Simulation summary

At the PBE level, hexagonal CaGa₂GeTe (P6₃mc, no. 186) shows a lattice constant a of 4.239 Å and a lattice constant c of 17.42 Å.